Simulation summary

SiH$_3$SiH$_2$SiH$_2$* dissociating to SiH$_3$SiH$_2$* + SiH$_2$* on Mo/Si-terminated tetragonal MoSi$_2$ (110)
functional: harmonic transition-state theory on rev-vdW-DF2
remark: this method missed its lab check on barriers; a bond is so stretched that an adsorbate may be little more than its pieces
log10 of the forward rate constant in s⁻¹ (200 °C): 8.3
log10 of the forward rate constant in s⁻¹ (300 °C): 9.1
log10 of the forward rate constant in s⁻¹ (400 °C): 9.7

SiH$_3$Cl* dissociation to SiH$_2$Cl* + H* over Si-precovered, Si-terminated tetragonal WSi$_2$(112) (9.6 adatoms/nm²), supercell area of 1.24 nm²
functional: harmonic transition-state theory on RPBE//rev-vdW-DF2
remark: the surface itself rearranges; the reactant is unbound in this method, so this means little
log10 of the forward rate constant in s⁻¹ (200 °C): 8.7
log10 of the forward rate constant in s⁻¹ (300 °C): 9.2
log10 of the forward rate constant in s⁻¹ (400 °C): 9.6